DFT results

With PBEsol, we obtain for orthorhombic Cu4Ni2InSn [Imma] (remark: doubtful: the cell and its end members may not have kept one structure) an energy of mixing from Cu2NiSn and Cu2NiIn in the P4/nmm structure of -0.742 meV/atom.
Calculations on Cu8Ni4In3Sn [I4mm] with HISS (remark: doubtful: it includes the strain energy of another functional's geometry) yield an energy of mixing from Cu2NiSn and Cu2NiIn in the P4/nmm structure of -2.605 meV/atom.